Ba4SrAu5 (P4/mmm), (110) surface, 5.5 Å film | PBEsol | surface energy 0.47 J/m2
AlCoBe4 (F-43m, No. 216) | PBEsol+DMFT | largest lasting moment of a d shell in the paramagnet 0.051 μB | largest instantaneous moment of a d shell 1.295 μB